Simulation summary

r2SCAN gives Ag2Ca2Ba in P2_1/m an unscreened Drude plasma energy of 2.85 eV, an unscreened plasma energy (minimum over polarisation directions) of 2.25 eV, a lowest plasmon excitation energy of 4.73 eV, a transparency bandwidth above the plasmon resonance of 0.00 eV, a −ε_1/ε_2 at 633 nm of 1.0 and a solar-weighted absorptance of an optically thick sample of 37 %.

r2SCAN+rVV10 predicts that SrCmI4 in C2/c has an E_above_hull of 37 meV per atom, a crystal binding energy relative to isolated atoms of 3.63 eV/atom, a mass per unit volume of 6.27 g/cm3, a net magnetisation of 0.00 μB per formula unit and a spin-orbit-corrected formation energy per atom of -1.605 eV/atom.

r2SCAN+U predicts that CoBaF5 in P2_12_12_1 has a mean atomic volume of 14.1 A^3/atom.

r2SCAN gives LaMg8Pd4 in I4/mmm a second-order elastic constant C11 of 132 GPa, a second-order elastic constant C12 of 44.6 GPa, a second-order elastic constant C13 of 32.4 GPa, a second-order elastic constant C33 of 160 GPa, a second-order elastic constant C44 of 16.0 GPa and a second-order elastic constant C66 of 17.1 GPa.

HSE06 gives MnHgPbCl6 in P-31c a calculated E_g (direct) of 3.60 eV and a calculated fundamental gap including spin–orbit effects of 3.34 eV.

r2SCAN predicts that K3LaB2O6 in Pnnm has a mean atomic volume of 16.0 A^3/atom.

r2SCAN predicts that OsNa2F6 in P-31m has an average QTAIM atomic volume of Na of 8.1 Å^3, an average QTAIM atomic volume of Os of 12.2 Å^3 and an average QTAIM atomic volume of F of 14.9 Å^3.

r2SCAN predicts that NdSm4N5 in I4 has a mean Bader charge on neodymium atoms of 1.84 e, a mean Bader charge on samarium atoms of 1.85 e and a mean Bader charge on nitrogen atoms of -1.85 e.

r2SCAN+rVV10 predicts that RbLi2N3H6 in Cmcm has a rate of change of the band gap with pressure of 124 meV/GPa, a calculated hydrostatic deformation potential of the gap (dE_g/dlnV) of -2.87 eV, a calculated hydrostatic deformation potential of the lowest direct gap (dE/d ln V) of -2.87 eV and an inverse volume compressibility of 23.1 GPa.

r2SCAN gives Ta2CaBaO7 in Immm an E_above_hull of 0.0 meV per atom, a crystal binding energy relative to isolated atoms of 6.95 eV/atom, a mass per unit volume of 7.00 g/cm3 and a spin-orbit-corrected formation energy per atom of -3.322 eV/atom.

r2SCAN gives NaIn2AlF6 in Fm-3m an effective mass of electrons of 0.47 mₑ.

r2SCAN gives WNbTa6 in Cmmm a mean atomic volume of 17.7 A^3/atom.

r2SCAN gives Sr3Ge4 in Immm a spectral reflectance R(λ) at 450 nm of 44 %, a spectral reflectance R(λ) at 550 nm of 33 %, a spectral reflectance R(λ) at 633 nm of 30 % and a spectral reflectance R(λ) at 650 nm of 30 %.

r2SCAN predicts that Ru3Sc4Ge in R-3m has a spectral reflectance R(λ) at 450 nm of 43 %, a spectral reflectance R(λ) at 550 nm of 42 %, a spectral reflectance R(λ) at 633 nm of 50 % and a spectral reflectance R(λ) at 650 nm of 51 %.

r2SCAN predicts that Ca4ScNb3N8 in R-3m has an electric field gradient V_zz at Sc of 0.57 ×10²¹ V/m², a Sc-site field-gradient asymmetry parameter of 0.00, an unsigned quadrupole coupling constant (QCC) of Sc of 3.04 MHz, a maximum scandium nuclear quadrupole resonance (NQR) frequency of 0.652 MHz, an electric field gradient V_zz at Nb of 3.20 ×10²¹ V/m² and a Nb-site field-gradient asymmetry parameter of 0.04.

r2SCAN+rVV10 gives PaAgKSe4 in P2_1/m a mean atomic volume of 26.1 A^3/atom.

r2SCAN shifted to the HSE06 gap predicts that Ir2BaP2 in P3_221 has a long-wavelength refractive index of 5.77, a high-frequency dielectric constant of 33.3, a RI at 589 nm of 4.02, a static electronic birefringence of 0.590, a Δn(589 nm) of 1.393 and a direct-transition absorption onset at α = 1 × 10⁴ cm⁻¹ of 0.50 eV.

r2SCAN+rVV10 predicts that K2ZrBr2Cl4 in C2/m has a calculated VBM–CBM gap of 3.68 eV.

r2SCAN+rVV10 gives NaBC6H3F5 in P2_1 a K_0 of 18 GPa.

r2SCAN+rVV10 gives InBa4Te5 in I4 a K/G of 1.99, a longitudinal acoustic velocity of 3.13 km/s, a transverse sound velocity of 1.71 km/s, a mean sound velocity v_m of 1.91 km/s, a Debye temperature T_D of 165 K and a theoretical minimum κ_L of 0.31 W/m·K.

r2SCAN gives CrTiAs2 in P-3m1 (remark: metallic, and in good metals electrons carry most of the heat) a K/G of 1.51, a longitudinal acoustic velocity of 5.75 km/s, a transverse sound velocity of 3.41 km/s, a mean sound velocity v_m of 3.77 km/s, a Debye temperature T_D of 436 K and a theoretical minimum κ_L of 1.1 W/m·K.

r2SCAN+U+rVV10 gives V3SIBr6 in Cm a mean Bader charge on vanadium atoms of 1.58 e, a mean Bader charge on sulfur atoms of -0.93 e, a mean Bader charge on iodine atoms of -0.45 e and a mean Bader charge on bromine atoms of -0.56 e.

r2SCAN gives AuPd3Ba3 in C2/m a mean atomic volume of 29.5 A^3/atom.

r2SCAN+U predicts that MnVO5P in P-1 has an electron density-of-states effective mass of 10 mₑ, an effective density of states for electrons at T = 300 K of 7.9e+20 per cm³, an energy of the next same-spin conduction band above the lowest conduction band of 0.06 eV, a hole effective mass of 25 mₑ, a hole density-of-states effective mass of 17 mₑ and an effective density of states for holes at T = 300 K of 1.8e+21 per cm³.